Simulation summary

| Compound | Symmetry | System | Theory | Result |
|---|---|---|---|---|
| CuAu$_2$TaTe$_4$ | P$\bar{4}$2c | - | AMSET without the carriers' screening of phonons (r²SCAN's bands fitted to HSE06's, with spin-orbit coupling) | mobility of electrons at 600 K by AMSET 18 cm²/(V s); peak power factor with electrons at 600 K by AMSET 11.0 μW/(cm K²); Seebeck coefficient with 10¹⁹ electrons per cm³ at 600 K by AMSET -441 μV/K; peak figure of merit with electrons at 600 K for an assumed lattice 0.49; mobility of electrons at 600 K by AMSET along the second-best axis 21 cm²/(V s); rate at which polar phonons scatter electrons in the pure crystal at 600 K 51.1 per ps |
| NaTl$_6$In$_7$S$_{14}$ | R$\bar{3}$ | temperature: 600, bands: hse06, carriers: electrons, doping: 19 | AMSET without the carriers' screening of phonons (r²SCAN's bands fitted to HSE06's, with spin-orbit coupling) | mobility of electrons at 600 K by AMSET 29 cm²/(V s); mobility of electrons at 600 K by AMSET along the second-best axis 25 cm²/(V s); share of polar phonons in the pure crystal's scattering of electrons at 600 K 98 %; rate at which polar phonons scatter electrons in the pure crystal at 600 K 194.2 per ps; mobility with 10¹⁹ electrons per cm³ at 600 K by AMSET 27 cm²/(V s); conductivity with 10¹⁹ electrons per cm³ at 600 K by AMSET 44 S/cm |